DFT results

crystal  symmetry  case  functional  remark  result
ordered Cd₀.₅Hg₀.₅Se₀.₂₅Te₀.₇₅  Ima2  -  r²SCAN  -  E_form -0.39 eV atom⁻¹
MgAl₂SiO₆  R3̄  -  r²SCAN  -  elastic tensor component C13 75.51 GPa; elastic tensor component C33 467.2 GPa; elastic tensor component C44 114.3 GPa; polycrystalline Poisson's ratio ν (Hill average) 0.218; polycrystalline longitudinal elastic wave velocity vl 10.41 km s⁻¹; speed of sound (shear waves, polycrystal) 6.249 km s⁻¹
TlUF₆  R3̄  -  HSE06  doubtful: it includes the strain energy of another functional's geometry  E_form -3.42 eV atom⁻¹
La2YCu3O6  C2/m  -  r²SCAN  -  E_form -2.57 eV atom⁻¹
Mg₅PdIn₂  I4/mmm  -0.5% biaxial strain in the (001) plane  CHGNet 0.3.0 (machine-learned potential)  -  strain energy per atom 0.057 meV atom⁻¹; half-trace of the in-plane stress tensor (compression negative) -0.091 GPa
PbLaBiZrO₆  R3  -  vdW-DF2  -  optical absorption threshold at 10 per micron 3.350 eV; reflectance at 589 nm 19.73 %; 589 nm refractive index 2.598; Im(ñ) at 589 nm 0.000; 193 nm refractive index 1.702; Im(ñ) at 193 nm 1.687
Sc₈ZrN₆  R3̄  -  PBEsol  -  lowest zone-centre optic mode frequency (negative when imaginary) 157.7 1/cm
V₂Fe  P3̄m1  -  SOGGA11  -  theoretical E_gap 0.00 eV